Calculated properties

ZnF2(110), reaction Zn* + 2 F* + 2 SiI4(g) → Zn vacancy + ZnI2(g) + 2 SiFI3(g) at a top Zn atom (originally bonded to 5 F), 1.65 nm² cell
functional: r2SCAN+rVV10
remark: this method missed its lab check on which materials etch
overall reaction energy per atom removed: 1.05 eV